Calculated properties

According to PBEsol ΔSCF on r²SCAN geometries, Cl on O's site next to interstitial F in monoclinic ZrO2 (P21/c) (charge +2, on the O site with 3 Zr at 2.05 to 2.16 Å, atom: Cl with 2 O at 1.78 to 2.05 Å and 5 Zr at 2.47 to 3.23 Å, part of the defect) (remark: such values missed their lab check, which had only other elements) has a Cl 2p binding energy minus that of chlorine substituting for oxygen in charge state +1 of 1.73 eV.